Computed values

Calculations on a Pt_i center in B-Nb2O5 in C2/c with HSE06 hybrid DFT (remark: this charge state isn't settled) yield a shortest Pt–O separation, defect charge +6 of 1.89 Å, a shortest Pt–O separation, defect charge +5 of 1.89 Å, a shortest Pt–O separation, defect charge +4 of 1.95 Å and a shortest Pt–O separation, defect charge +2 of 1.99 Å.
Calculations on a Pt_i center in alpha-Ga2O3 with DD-RSH-CAM yield a shortest Pt–O separation, defect charge +3 of 2.00 Å, a shortest Pt–O separation, defect charge +2 of 1.99 Å and a shortest Pt–O separation, defect charge 0 of 1.90 Å.